First-principles data

Na₂MgC₄ (space group I-4m2, no. 119) by DFT-r2SCAN -> mean atomic volume 19.1 Å^3/atom
Fe₂PdO₆ (space group P312, no. 149) by r2SCAN+U -> mean atomic volume 10.0 Å^3/atom
Zr₂CuHg (space group Fm-3m, no. 225) by DFT-r2SCAN -> mean atomic volume 19.6 Å^3/atom
Ag₂V₂F₁₅ (space group C2/m, no. 12) by r2SCAN+U -> mean atomic volume 16.2 Å^3/atom